Computed values

| compound | symmetry | case | method | density of states within about 0.4 eV of the Fermi level [states/eV per atom] |
|---|---|---|---|---|
| trigonal AgAl<sub>5</sub> | P3m1 | gold-for-silver substitution (Au<sub>Ag</sub>) (site 2 of 2), 1 in 8 | optB88-vdW | 0.372 |
| hexagonal YNi<sub>2</sub>Al<sub>3</sub> | P6/mmm | silicon-for-aluminum substitution (Si<sub>Al</sub>) (site 1 of 2), 1 in 18 | r2SCAN+rVV10 | 0.430 |
| hexagonal Y<sub>2</sub>NiSi<sub>3</sub> | P6/mmm | neutral interstitial boron atom (B<sub>i</sub>), 24-atom cell | PBEsol | 0.355 |
| ε-Ti<sub>2</sub>N | - | - | PBEsol | 0.506 |